Computed values

| Formula | System | Functional | Remark | Work function of the uncoated surface [eV] |
|---|---|---|---|---|
| bare Ir(111) | ordered monolayer of the phosphonic acid C11H23O3P (R-PO(OH)2 → RPO3H* + ½ H2, R = undec-10-enyl), 3.93 molecules per nm², 1 per cell | r2SCAN+rVV10 on rev-vdW-DF2 geometries | not checked against measurements | 5.63 |
| bare Au(111) | ordered monolayer of the thiol C11H22S (R-SH → RS* + ½ H2, R = undec-10-enyl), 4.58 molecules per nm², 1 per cell | rev-vdW-DF2 | not checked against measurements; without the herringbone reconstruction | 5.44 |